Simulation summary

With PBEsol on HSE06 geometries, we obtain for silicon replacing aluminum next to zirconium replacing aluminum (Si$_{Al}$–Zr$_{Al}$) in wurtzite AlN in P6$_3$mc (charge +1, spin 1/2, about C1 symmetry, nucleus: Al with 4 N at 1.86 to 1.95 Å, 3.27 Å from the atom with the most spin) (remark: the isotropic part lacks core polarization) an isotropic hyperfine parameter a for ²⁷Al of 15.3 MHz and a ²⁷Al dipolar hyperfine coupling b (A$_∥$ = a$_{iso}$ + 2b) of 1.50 MHz.